Formula  Symmetry  Case  Functional  Remark  Base-10 logarithm of the number of vacancies per host atom needed to bind half of the fluorine atoms at 100 °C  Base-10 logarithm of the number of vacancies per host atom needed to bind half of the fluorine atoms at 400 °C  Base-10 logarithm of the number of vacancies per host atom needed to bind half of the fluorine atoms at 800 °C
molybdenum phosphide (MoP)  P-6m2  V_P–F complex  r2SCAN meta-GGA  not checked against measurements  -39.2  -22.3  -14.4
vanadium disilicide (VSi$_2$)  P6$_2$22  fluorine trapped by the vanadium vacancy  r2SCAN meta-GGA  not checked against measurements  -37.2  -21.1  -13.6
zirconium carbide (ZrC)  Fm-3m  V_Zr–F complex  r2SCAN meta-GGA  not checked against measurements; the lone vacancy reconstructs, with host C displaced off the lattice sites  -60.9  -33.4  -20.7
Ti$_2$CN  I4$_1$/amd  V_N–F complex  PBEsol on rescaled r²SCAN geometries  not checked against measurements; the lowest interstitial has a host atom off its site, which may take a high barrier to reach; in the undisturbed crystal it would dissolve less, bind to vacancies much more strongly and perhaps move faster  -60.4  -33.4  -20.9